{"compound": "monoclinic Ni₃Cu₇", "space_group": "Cm", "method": "PET-OMat-S (machine-learned potential)", "remark": "without LO-TO splitting", "highest optical phonon frequency at Γ [cm⁻¹]": 268}
{"compound": "Sr2LuIn3O8", "space_group": "R-3m", "method": "MACE-MPA-0 (machine-learned potential)", "remark": "without LO-TO splitting", "highest optical phonon frequency at Γ [cm⁻¹]": 551}